1. AuBaSn(100) surface [Imm2], t<sub>film</sub> = 9.9 Å: r²SCAN+SOC WF 3.00 eV
2. ordered Ba<sub>0.5</sub>Sr<sub>0.5</sub>F [R-3m]: r²SCAN-L (remark: doubtful: it includes the strain energy of another functional's geometry) E<sub>form</sub> -3.00 eV atom⁻¹
3. AgAl<sub>4</sub>Pd<sub>3</sub>Y<sub>2</sub> [P-4m2], neutral V<sub>Pd</sub> defect (4-fold site), 30-atom supercell, elemental reference states: SevenNet-l3i5 (machine-learned potential) ΔE<sub>f</sub> 2.17 eV
4. Au<sub>2</sub>SnSr<sub>3</sub>(101) surface [P4/mmm], t<sub>film</sub> = 10.8 Å: HSE06 calculated band gap 0.00 eV
5. Cs2KRbTe2Se4 [Cm]: r2SCAN hole effective mass m<sub>h</sub>* harmonically averaged over directions 1.557 m_e, excess enthalpy over a mechanical mixture of Cm Cs<sub>2</sub>KRbTe<sub>6</sub> and Cm Cs<sub>2</sub>KRbSe<sub>6</sub> -52.41 meV atom⁻¹
6. CrNSiTi(11-20) surface [R3m], t<sub>film</sub> = 8.7 Å: PBEsol+DMFT maximum long-time d-shell magnetic moment in the paramagnetic phase 3.805 μ_B, instantaneous d-shell moment (maximum over sites) 3.984 μ_B
7. Ba<sub>6</sub>GeO<sub>2</sub>Sn [Fm-3m]: HSEsol (remark: doubtful: it includes the strain energy of another functional's geometry) excess enthalpy over a mechanical mixture of Pm-3m Ba<sub>3</sub>SnO and Pm-3m Ba<sub>3</sub>GeO 2.594 meV atom⁻¹
8. Cu<sub>5</sub>Rh<sub>3</sub> [R-3m], neutral V<sub>Rh</sub> defect, supercell of 32 atoms: r2SCAN average displacement of first-nearest-neighbor atoms away from the defect site -0.038 angstrom, largest host-atom relaxation distance 0.056 angstrom
9. Ni<sub>4</sub>Sc<sub>2</sub>Si<sub>4</sub>Zr [Immm], Ge<sub>Si</sub> defect (9-fold site), 25% Ge substitution: r2SCAN unit-cell parameter a 3.828 angstrom, b 6.442 angstrom, c-axis lattice parameter 12.68 angstrom, average distance from the impurity site to the 9 nearest atoms 2.678 angstrom, relative change in mean atomic volume 1.297 %
10. Ag<sub>3</sub>SSe<sub>3</sub>Ta [R3m]: DD-RSH-CAM calculated maximum bandgap in the neighbourhood of the Fermi energy 3.256 eV, calculated occupied-unoccupied gap 3.256 eV
11. Ca<sub>2</sub>MoN<sub>3</sub>(100) surface [P-1], t<sub>film</sub> = 9.8 Å: vdW-DF-C09 electron affinity (EA) 1.74 eV
12. CaHg, thin film exposing the (110) face, thickness ≈ 10 Å, Cd substituted for the outermost Hg: PBEsol avg. NN distance r<sub>NN</sub> 3.174 angstrom, out-of-plane distance between the outermost atoms 8.134 angstrom, separation between a replacement atom and the closest atom in the rest of the thin film 3.201 angstrom